With hybrid DFT (HSE06), we obtain for Ti4RuAg [P4/mmm] an electronic DOS in a window of about ±0.2 eV centered on the Fermi energy of 0.402 states/eV per atom, a Voigt–Reuss–Hill shear modulus of 81.05 GPa, a modulus of elasticity (Hill average) of 204.2 GPa, a second-order elastic constant C11 of 300.9 GPa, a second-order elastic constant C12 of 61.97 GPa and a second-order elastic constant C13 of 95.29 GPa.
With optB88-vdW, we obtain for rubidium calcium hydride [#221] a lowest zone-center optical phonon frequency (negative if imaginary) of 108.0 cm⁻¹.
Calculations on InCuSTe [#24] with DFT (r2SCAN) yield a heat of formation of -0.46 eV per atom.
Calculations on AlSb [P42/mnm] (on the lattice of GaSb) with evGW0@r2SCAN yield a calculated direct band gap of 1.801 eV. Experimentally, unstrained AlSb (zincblende, F-43m) has a smallest direct gap of 2.22 eV.
Calculations on GaZn2YMg [#119] with hybrid DFT (HSE06) (remark: without LO-TO splitting) yield a highest Γ-point phonon frequency of 268 cm⁻¹.
With hybrid DFT (HSE06), we obtain for Co3KCs2Se6 [#12] (biaxial ε∥ = -2.4%, (100) plane) (remark: without LO-TO splitting) a highest Γ-point phonon frequency of 295 cm⁻¹.
With r2SCAN+D3(BJ), we obtain for ordered HfSeTe0.5S0.5 [#6] a max. Γ phonon freq. (computed cell) of 290.8 cm⁻¹ and an energy of mixing ΔE_mix (reference states: HfSeTe and HfSeS, both in space group P3m1) of 8.186 meV per atom.
Calculations on ZnIrHfMg [#216] with WC yield an electronic DOS in a window of about ±0.2 eV centered on the Fermi energy of 0.554 states/eV per atom and an average Fermi velocity of 4.877 10⁵ m/s.
Calculations on Zn4Cu2Mg [#139] with DFT (r2SCAN) yield an electronic DOS in a window of about ±0.2 eV centered on the Fermi energy of 0.295 states/eV per atom.
With PET-MAD-S 1.6 (machine-learned potential), we obtain for Cd6SeTe5 [#25] an atomic volume of 34.1 Å3/atom.
With HLE17, we obtain for ordered Cd0.25Hg0.25Zn0.5Se [#156] an electron band mass of 0.11 m_0.
Calculations on ZnHgCdTe3 [#25] with DFT (r2SCAN) yield a heat of formation of -0.43 eV per atom.
With hybrid DFT (HSE06), we obtain for CoPdAu2In [P3m1] (remark: not the ground state) an electronic DOS in a window of about ±0.2 eV centered on the Fermi energy of 0.366 states/eV per atom, a near-EF spin polarization of -19.78 % and a maximum local spin moment of 2.145 Bohr magnetons.
Calculations on ordered Cd0.8Zn0.2Te [#160] with PET-MAD-S 1.6+D3(BJ) (machine-learned potential) yield an atomic volume of 33.2 Å3/atom.
Calculations on Al4RhCaSi2 [#123] with DFT (PBEsol) yield a second-order elastic constant C33 of 179.5 GPa, a second-order elastic constant C44 of 63.57 GPa, a Poisson's ratio (Voigt–Reuss–Hill average) of 0.255, a longitudinal sound speed in the polycrystalline material of 6.893 km s⁻¹, an aggregate shear-wave velocity VS of 3.951 km s⁻¹ and a θD^el of 502.3 K.
Calculations on In3Hg3As2PSe3 [#8] with DFT (PBEsol) yield an aggregate shear-wave velocity VS of 1.753 km s⁻¹ and a θD^el of 192.9 K.
Calculations on Ti2HfSe6 [#148] with r2SCAN+D3(BJ) yield a heat of formation of -1.37 eV per atom.
Calculations on SnGeMnTe4 [#8] with MACE-MPA-0 (machine-learned potential) yield a heat of formation of -0.16 eV per atom.
With DFT (PBEsol), we obtain for CdHg3Sn4Se4 [P3m1] a density of 8.072 g/cm³, an average nearest-neighbor distance of 2.874 Å, an a-axis length of 8.170 Å, a c of 5.356 Å, an average bond length from Hg to its 6 closest atoms of 3.021 Å and an average bond length from Cd to its 6 closest atoms of 2.972 Å.
With WC, we obtain for Ti8CO [#225] an atomic volume of 14.3 Å3/atom.
With DFT (PBEsol), we obtain for gadolinium orthogallate [#167] (with the lattice vectors of GdAlO3) a maximum local spin moment of 6.840 Bohr magnetons.
Calculations on RbScTe2 [R-3m] (-0.5% uniaxial strain along [1-100]) with DFT (r2SCAN) (remark: without LO-TO splitting) yield a highest Γ-point phonon frequency of 236 cm⁻¹.
Calculations on Ta2NbSn3Se6 [P-62m] with hybrid DFT (HSE06) yield a max. Γ phonon freq. (computed cell) of 312.1 cm⁻¹.
With mBEEF, we obtain for Ti4Pt4In2BiSb [I-4] (+4.5% uniaxial strain along [110]) a calculated band-gap energy of 0.74 eV.
Calculations on MgNi2La [#166] (with the lattice vectors of LaNi2In) with DFT (PBEsol) yield a ρab (phonon-limited, 300 K) of 22.37 micro-ohm cm, a phonon-induced electrical resistivity in the c direction at room temperature of 55.34 micro-ohm cm, an electron-phonon coupling parameter of 0.341 and a 300 K electron mean free path of 5.387 nm.
With DFT (LDA), we obtain for Ga4Te3Se [P3m1] a second-order elastic constant C44 of 10.23 GPa and a Poisson's ratio (Voigt–Reuss–Hill average) of 0.247.
With AM05, we obtain for silver(I) iodate [#160] an average high-frequency dielectric constant of 4.398, a direction-averaged n(0) of 2.097 and a Δn (ne − no) of -0.186.
Calculations on ZnRhHf4 [#123] with PBEsol+DMFT yield a highest long-lived on-site d-electron moment in the paramagnetic (PM) phase of 0.064 Bohr magnetons, a largest unscreened (instantaneous) d-shell local moment of 1.219 Bohr magnetons and a QP mass enhancement of 1.023.
With hybrid DFT (HSE06), we obtain for MgB2GeO6 [#148] (remark: doubtful: it includes the strain energy of another functional's geometry) a heat of formation of -2.41 eV per atom.
Calculations on Cd2MgBeTe4 [#111] with MACE-MPA-0 (machine-learned potential) yield an atomic volume of 32.3 Å3/atom.
Calculations on ordered MoIn0.5Ga0.5O4 [#44] with HISS yield an atomic volume of 11.1 Å3/atom.
With AFQMC, we obtain for SrAl2S4 [I422] an E_coh per atom of 4.707 eV per atom.